First-principles data

Q: What does rev-vdW-DF2 give for atomic chlorine occupying a subsurface interstice of aluminum/nickel-terminated NiAl(110) (1.4 Cl atoms/nm², lowest-energy site 2.15–4.3 Å below the surface)?
A: The Cl height above the topmost atoms of the clean surface is -2.58 Å, the nearest Cl–Ni separation is 2.06 Å, the nearest Cl–Al separation is 2.19 Å and the QTAIM charge of Cl is -1.03 e.

Q: What does rev-vdW-DF2 give for Cl substituting for one Si atom at a depth of 0.4 Å in Si-terminated ZrSi2(021) (axes c < a < b)?
A: The Cl height above the topmost atoms of the clean surface is 0.03 Å, the Cl off-centering distance is 0.61 Å, the nearest Cl–Zr separation is 2.76 Å, the nearest Cl–Si separation is 3.11 Å, the QTAIM charge of Cl is -0.71 e and the maximum host-atom displacement is 0.21 Å.

Task: estimate the rev-vdW-DF2 result for one Cl atom filling a monovacancy 2.3 Å beneath the Pt(111) surface.
Answer: Cl height above the topmost atoms of the clean surface -2.39 Å, Cl off-centering distance 0.57 Å, nearest Cl–Pt separation 2.46 Å, QTAIM charge of Cl -0.20 e and maximum host-atom displacement 0.16 Å

Q: What does rev-vdW-DF2 give for one Cl atom filling a monovacancy 4.1 Å beneath the Cu(111) surface?
A: The Cl height above the topmost atoms of the clean surface is -4.29 Å, the Cl off-centering distance is 0.14 Å, the nearest Cl–Cu separation is 2.51 Å, the QTAIM charge of Cl is -0.55 e and the maximum host-atom displacement is 0.11 Å.

Task: estimate the rev-vdW-DF2 result for the CoAl(110) slab with one Cl atom substituted at the Co site 2.1 Å below its Al/Co-terminated surface (Cl moves off-site on relaxation).
Answer: Cl height above the topmost atoms of the clean surface -1.31 Å, Cl off-centering distance 0.99 Å, nearest Cl–Co separation 2.32 Å, nearest Cl–Al separation 2.40 Å, QTAIM charge of Cl -1.00 e and maximum host-atom displacement 0.85 Å

Task: estimate the rev-vdW-DF2 result for Cl substituting for one Si atom at a depth of 1.9 Å in Si-terminated PtSi(011) (shortest axis b, longest axis c) (remark: metastable, as a structure with a displaced host atom lies over 1 eV lower).
Answer: Cl height above the topmost atoms of the clean surface -1.84 Å, Cl off-centering distance 0.58 Å, nearest Cl–Pt separation 2.55 Å, nearest Cl–Si separation 3.07 Å, QTAIM charge of Cl -0.39 e and maximum host-atom displacement 0.88 Å

Q: What does rev-vdW-DF2 give for one Cl atom filling a monovacancy 3.9 Å beneath the Pd(100) surface?
A: The Cl height above the topmost atoms of the clean surface is -3.74 Å, the Cl off-centering distance is 0.35 Å, the nearest Cl–Pd separation is 2.52 Å, the QTAIM charge of Cl is -0.32 e and the maximum host-atom displacement is 0.09 Å.

Task: estimate the rev-vdW-DF2 result for Cl in place of one Si atom 2.5 Å below the Si-terminated tetragonal WSi2(112) surface (remark: metastable, as a structure with a displaced host atom lies over 1 eV lower).
Answer: Cl height above the topmost atoms of the clean surface -2.48 Å, Cl off-centering distance 0.04 Å, nearest Cl–W separation 2.55 Å, nearest Cl–Si separation 2.69 Å, QTAIM charge of Cl -0.67 e and maximum host-atom displacement 0.41 Å